* freestanding (111)-oriented ZrO2 thin film 2 cation layers thick, cut from the ferroelectric orthorhombic Pca2_1 phase, polar c axis, F⁻ adsorption on the positive face and F-for-O substitution on the negative face, 1 of each per 46 Å² surface cell: r²SCAN+rVV10 (remark: not checked against measurements; the k-mesh can miss a band edge) ionisation energy EI on the P+ side 7.58 eV, ionisation energy at the polarisation's negative face 7.02 eV, E_vac − E_CBM at the positive polar face 3.35 eV, P− surface electron affinity 2.79 eV, theoretical bandgap (counting any surface states) 4.23 eV
* slab model of the monoclinic HfO2 (100) surface (P21/c, free-standing, 5 cation layers), pristine surface: one-shot HSE06 on r²SCAN+rVV10 orbitals and geometries (remark: this method missed its lab check; the k-mesh can miss a band edge) IP (bulk VBM, higher-vacuum-level side) 8.68 eV, ionization energy (IE) from the bulk VBM to the lower of the two faces' vacuum levels 8.43 eV
* freestanding (101)-oriented Hf0.5Zr0.5O2 thin film 8 cation layers thick, cut from the ferroelectric orthorhombic Pca2_1 phase, polar c axis, layer-by-layer Hf/Zr ordering, OH⁻ and H⁺ adsorbed on the positive and negative faces respectively, each at 1 per 37 Å²: r²SCAN+rVV10 (remark: the same calculation in HSE06 missed its lab check; sensitive to the arrangement of H; the k-mesh can miss a band edge) bulk-referenced ionization potential of the positively polarized surface 6.28 eV, ionisation potential from the bulk valence band maximum at the negatively polarised face 6.13 eV